Task: estimate the DFT-r2SCAN result for NaLi3S4 (space group C222) (remark: doubtful: the cell and its end members may not have kept one structure).
Answer: ΔE_mix vs. I4/mmm LiS and I4/mmm NaS 16.77 meV atom⁻¹

Task: estimate the BLYP result for Na3LiS4 (space group C222) (remark: doubtful: it includes the strain energy of another functional's geometry).
Answer: ΔE_mix vs. I4/mmm LiS and I4/mmm NaS 17.21 meV atom⁻¹

Task: estimate the RPA@r2SCAN result for NaLiS2 (space group I-4m2) (remark: doubtful: it includes the strain energy of another functional's geometry).
Answer: ΔE_mix vs. I4/mmm LiS and I4/mmm NaS 56.35 meV atom⁻¹